GaAl₂BAs₄ (Cm, No. 8); HSE06@PBE; calculated E_gap: 0.65 eV
ZrS2, sheet, -1.5% uniaxial strain along a shortest lattice vector; LDA; strain-induced change in total energy: 2.424 meV/atom; uniaxial stress (tension positive): -1.233 N/m
calcium tin antimonide Ca₂SnSb (Amm2, No. 38), (010) plane strained biaxially by +2.4%; PBEsol; d_max from Ca to its first coordination shell: 3.291 Å; εzz (z normal to the (010) plane): -1.507 %
SrPbTiSnO₆ (Pmm2, No. 25), in the unit cell of BaSrTiSnO₆; HSE06; calculated E_gap: 4.12 eV
LaYOsMg intermetallic (F4̄3m, No. 216); PBEsol; minimum optical phonon frequency ω_min at the Γ point (imaginary modes negative): 68.87 cm-1
SnSSe, 2D sheet; HSE06@PBE (remark: doubtful); IP: 6.88 eV
osmium disulfide (OsS₂) (Pa3̄, No. 205), in the unit cell of FeS₂; r2SCAN; bulk modulus B: 371 GPa
ordered HfSi₀.₅Ge₀.₅O₄ (I4̄, No. 82); MACE-MPA-0+D3(BJ) (machine-learned potential); volume per atom: 10.1 Å^3/atom
ordered Ti₂Ga₀.₅Al₀.₅C (P6̄m2, No. 187); PBEsol; volume per atom: 13.5 Å^3/atom
zinc germanium nitride (ZnGeN₂) (R3̄m, No. 166), +1.5% equibiaxial strain in (101̄0), other strain components zero; r2SCAN (remark: doubtful); hole conductivity effective mass (directional harmonic mean): 0.644 m_0
KAs (P212121), at 3 GPa; RPBE; calculated E_gap: 0.98 eV
La2Zn17 (R-3m); PBEsol; density of electronic states g(E) within roughly 0.4 eV on either side of the Fermi level: 0.276 states/eV per atom
D019 Ti3Ga (P63/mmc), +0.75% uniaxial strain along [11-20]; PET-MAD-S 1.6+D3(BJ) (machine-learned potential) (remark: without LO-TO splitting); highest optical phonon frequency at Γ: 291 cm-1
CoAg3Cu2Sn6 (P-3m1); PBEsol; cell length a: 4.150 Å; cell parameter along the c axis: 16.02 Å; mass per unit volume: 8.492 g cm⁻³; mean distance to the closest neighbouring atom: 2.639 Å
rock-salt VN (Fm-3m); PBE; bulk modulus B: 316 GPa [lab value: VN (B1, Fm-3m): bulk modulus = 268 GPa (film on MgO substrate, may not reflect bulk value)]
SnF4 (I4/mmm); GW (G0W0@PBE); calculated min. direct gap: 6.708 eV
magnesium cadmium zinc oxide Mg₂CdZn₃O₆ (P3m1, No. 156), +2.4% equibiaxial strain in (112̄0), other strain components zero; HSE03; calculated E_gap: 2.46 eV
ordered Cd₀.₇₅Zn₀.₂₅Se (P3m1, No. 156), (0001) plane strained biaxially by -2.25%; PBE; calculated E_gap: 0.66 eV
ordered NaTa₀.₅Nb₀.₅O₃ (Fm3̄m, No. 225); PBE0@PBE; calculated min. direct gap: 4.469 eV
barium titanium niobium oxide Ba₃Ti₂NbO₉ (Cmmm, No. 65); RPBE; formation energy per atom: -2.99 eV atom⁻¹
scandium gallium aluminum oxide ScGaAl₂O₆ (R3, No. 146); r2SCAN; volume per atom: 9.5 Å^3/atom
LaPtAl₃ intermetallic (I4mm, No. 107); PBE; mass per unit volume: 6.683 g cm⁻³; mean distance to the closest neighbouring atom: 2.642 Å; cell length a: 4.375 Å; cell parameter along the c axis: 10.77 Å; mean bond length between the Pt site and its 5 nearest neighbours: 2.504 Å
Cs2Nb2I3Br3 (Amm2), +0.5% biaxial strain in the (001) plane; LDA; calculated E_gap: 0.67 eV
wurtzite beryllium selenide; PBE; volume per atom: 17.4 Å^3/atom
layered perovskite potassium tetrafluoromanganate(II), (001) plane strained biaxially by +1%; r2SCAN; largest local magnetic moment (spin contribution): 4.168 μB [lab value: unstrained K2MnF4 (tetragonal, I4/mmm): ordered moment = 4.5 μB (for Mn, neutron diffraction)]
ordered Hf₀.₂₅Zr₀.₇₅S₀.₅Se₁.₅ (Pm, No. 6), [010] axis strained uniaxially by -1.5%; PBE+D3(BJ); strain-induced change in total energy: 2.002 meV/atom; uniaxial stress (+ tensile, − compressive): -1.787 GPa
Cd3ZnSSe3 (Cm); PBEsol; d_min(Zn–first shell): 2.424 Å; d_max from Zn to its first coordination shell: 2.473 Å
ordered Si₀.₅Sn₀.₅ (P6₃mc, No. 186); r2SCAN; elastic Debye temperature θD: 337.3 K
LiSb₂NbO₆ (P4mm, No. 99); PBE; electron effective mass: 0.59 m_0
Li2CdSiO4 (C2221); PBE; cell length a: 7.488 Å; length of lattice vector b: 8.088 Å; cell parameter along the c axis: 6.389 Å; mass per unit volume: 3.748 g cm⁻³; mean distance to the closest neighbouring atom: 1.802 Å; d_min(Cd–first shell): 2.169 Å
NiZnInBi intermetallic (P3m1, No. 156); LDA; volume per atom: 19.3 Å^3/atom
HfSi2O6 (C222), -2.4% biaxial strain in the (100) plane, other dimensions held; PBE; mean distance to the closest neighbouring atom: 1.657 Å; d_min(Hf–first shell): 1.936 Å; d_max from Hf to its first coordination shell: 1.936 Å